{"formula": "MoSeTe", "case": "two-dimensional crystal", "xc": "RPBE", "remark": "doubtful", "VBM depth below vacuum [eV]": 4.7}
{"formula": "Na3Fe3PtO8", "sg": "R-3m", "xc": "PET-OMat-S (machine-learned potential)", "remark": "not the ground state", "modulus of rigidity (Hill average) [GPa]": 53.64, "Young's modulus (Voigt–Reuss–Hill average) [GPa]": 135.4, "c11 [GPa]": 220.7, "c12 [GPa]": 71.01, "c13 [GPa]": 42.59, "c33 [GPa]": 133.8}
{"formula": "GeBiSb3S7", "sg": "P3m1", "xc": "LDA", "cell volume per atom [Å³/atom]": 22}
{"formula": "Cu2S", "sg": "Pn-3m", "xc": "r2SCAN+D3(BJ)", "computed band-gap energy [eV]": 1.7, "lab value": "Cu2S (P21/c): band gap = 1.2 eV (p-type)"}